Calculated properties

Calculations on a neutral Cd vacancy (Vac_Cd) in a sheet of VCdI4 (36 atoms/cell) with hybrid DFT (HSE06) (remark: doubtful) yield a VBM depth below vacuum of 6.12 eV.